Calculated properties

PBE run on tetragonal YPt4Al2 [P42/mnm, no. 136] finished: total magnetic moment per atom = 0.00 Bohr magnetons per atom